First-principles data

## a-InZnO (In:Zn = 1:2), Zn atom (neighbours O at 1.95, 1.99 and 2.07 Å; H at 1.62 Å; nearest metal Zn at 2.95 Å; 1.62 Å from the defect) at an O vacancy holding two H (charge 0; as two H on metals; the missing O was bonded to 2 In and 2 Zn; nearest metals Zn at 1.9 Å, In at 2.4 Å, Zn at 2.6 Å, In at 2.8 Å and Zn at 3.0 Å)
r2SCAN ΔSCF results
remark: not checked against measurements; a learned potential made the glass
XPS chemical shift ΔE_b of the Zn 2p level relative to its mean in the defect-free film: 0.18 eV

## an O vacancy with added F near the interface of SiO2 on Si0.75Ge0.25(110) strained to Si, 0.3 Å into the amorphous SiO2 from interface 1
r²SCAN results
remark: one site in one model; a metastable level in HSE06; the same calculation in HSE06 missed its lab check
E(+1/0) − E_V, with E_V of Si0.75Ge0.25: 0.37 eV
E(0/-1) − E_V, with E_V of Si0.75Ge0.25: 0.40 eV

## Sn on In's site near the interface of amorphous HfO2 on amorphous In3GaZn2O8, 1.8 Å into the amorphous In3GaZn2O8 from interface 2, at a site bonded to 6 O, Fermi level at the VBM of amorphous In3GaZn2O8, against grey Sn and tetragonal In
HISS results
remark: one site in one model; a hybrid's energy for a metal is a doubtful reference; not checked against measurements
ΔE_f, charge state +1: -2.35 eV

## RuO2 [P4_2/mnm], cleavage on the (100) plane, rutile structure, cleaved between atomic layers 0.50 Å apart, both surfaces O-terminated
RPBE on rescaled r2SCAN geometries results
remark: not checked against measurements
relaxed W_sep (1×1 cell, total for the two surfaces): 2.09 J/m^2

## the gas-phase abstraction Cu(hfac)(vtms) + OH → Cu(Si(CH2)(CH3)2(CHCH2))(hfac) + H2O, hfac: hexafluoroacetylacetonate, vtms: vinyltrimethylsilane, SiC5H12
transition-state theory with Eckart tunneling on r2SCAN-D4//ωB97X-D3(BJ) results
remark: not checked against measurements; overstated, as the saddle lies below the reactants
base-10 logarithm of the limiting high-pressure rate constant k_∞ in cm³ molecule⁻¹ s⁻¹ at 100 °C: -9.3
base-10 logarithm of the limiting high-pressure rate constant k_∞ in cm³ molecule⁻¹ s⁻¹ at 200 °C: -9.7
base-10 logarithm of the limiting high-pressure rate constant k_∞ in cm³ molecule⁻¹ s⁻¹ at 300 °C: -10.3
base-10 logarithm of the limiting high-pressure rate constant k_∞ in cm³ molecule⁻¹ s⁻¹ at 400 °C: -10.8

## product-side complex in the gas-phase protolytic ligand exchange Mo(CH3O)2F4 + CH3OH → Mo(CH3O)3F3 + HF, S = 0
r2SCAN-D4//ωB97X-D3(BJ) (ωB97X-V for some structures) results
remark: not checked against measurements
enthalpy relative to the separated reactants at 298 K: -38.6 kJ/mol

## a-GaZnO (Ga:Zn = 2:1), O atom (neighbours Ga at 1.86 Å (which has 4 O), Ga at 1.87 Å (4 O), Zn at 1.98 Å (4 O); 2.4 Å from the defect) at an O vacancy (charge +2; the missing O was bonded to 2 Ga and 1 Zn; nearest metals Zn at 1.7 Å, Ga at 2.2 Å, Ga at 2.6 Å, Ga at 3.1 Å and Zn at 3.1 Å), 1 eV broadening applied, energy calibrant: measured ZnO peak
r2SCAN with a full core hole results
remark: not checked against measurements; a learned potential made the glass; includes a lasting rearrangement of the glass
cross-section at the top of the only O K-edge NEXAFS peak: 1.46 Mb

## orthorhombic Hf0.5Zr0.5O2 sandwiched between W(001) electrodes with 6.0 additional O atoms/nm², O atom (bonded to 2 Hf at 2.12 to 2.23 Å and 2 Zr at 2.20 to 2.33 Å; 3.2 Å from the defect's centre; 4.0 Å into the orthorhombic Hf0.5Zr0.5O2 from the electrode's outer plane that the polarization points towards) at interstitial O (1.9 Å into the orthorhombic Hf0.5Zr0.5O2 from the electrode's outer plane that the polarization points towards) in a stack
LAK ΔSCF on r2SCAN geometries results
remark: atoms' shifts narrowly missed their lab check; one small model of the interface; the stack has a lower, rebuilt form; includes a wider rearrangement of the stack; the oxide's binding energies are probably too high
O 1s core-electron binding energy (CEBE) from the Fermi level, with one-line calibration to experiment: 530.56 eV